Task: estimate the DFT (r2SCAN) result for tetragonal SrAu2Si2 [#139] (remark: doubtful; without LO-TO splitting).
Answer: top zone-centre optical mode 375 cm-1

When unstrained MnCo2Ge (Fm-3m) is measured, the saturation moment per atom is 1.27 μB (low temperature compared to Tc, SQUID magnetometry).
Q: What does OFR2 give for cubic MnCo2Ge [#225] (under uniaxial strain of +0.8% in the [111] direction)?
A: The net spin moment is 1.25 μ_B/atom.

Task: estimate the DFT (r2SCAN) result for tetragonal Zr4Au3In [#123].
Answer: V/N 20.0 Å³ per atom

Q: What does HSE12s give for tetragonal SrNi2As2 [#139] ((100) in-plane biaxial strain of +3%)?
A: The DOS within ~0.2 eV of E_F is 0.382 states/eV per atom, the strain energy is 13.95 meV atom⁻¹ and the half-trace of the in-plane stress tensor (compression negative) is 3.736 GPa.

Task: estimate the DFT (PBEsol) result for Cd4SnSe5 [I4/mmm] (+1% uniaxial strain along [110]) (remark: without LO-TO splitting).
Answer: top zone-centre optical mode 165 cm-1

Q: What does DFT (r2SCAN) give for Na4AuIBrCl [P2/m] (+1.6% uniaxial strain along [001])?
A: The strain energy is 0.604 meV atom⁻¹ and the uniaxial tensile stress (negative in compression) is 0.449 GPa.

Q: What does DFT (PBEsol) give for La3Zr2N4 [P-3m1]?
A: The DOS within ~0.2 eV of E_F is 0.427 states/eV per atom, the C11 is 236.5 GPa, the C12 is 40.00 GPa, the C13 is 51.63 GPa, the C33 is 126.8 GPa and the C44 is -4.35 GPa.

Q: What does DFT (r2SCAN) give for B3 BeSe ((001) in-plane biaxial strain of +0.5%)?
A: The V/N is 17.3 Å³ per atom.

Q: What does DFT (r2SCAN) give for tetragonal CsRb3Te2 [#115] (remark: without LO-TO splitting)?
A: The top zone-centre optical mode is 85 cm-1.

Task: estimate the HSE06+D3(BJ) result for triclinic CH2N4 [#1] (under 6 GPa).
Answer: computed direct gap E_g,dir 6.852 eV

Task: estimate the AM05 result for tetragonal MgCuZnCdSe4 [#82] (remark: doubtful: it includes the strain energy of another functional's geometry).
Answer: mixing energy relative to MgCuZn2Se4 and MgCuCd2Se4 in the I-42m structure 0.232 meV atom⁻¹

Q: What does DFT (LDA) give for Zn3CoN [P4/mmm] (-1% uniaxial strain along [001])?
A: The DOS within ~0.2 eV of E_F is 0.471 states/eV per atom, the spin polarization around the Fermi energy is -0.13 % and the largest single-site spin moment (m_max) is 0.332 μ_B.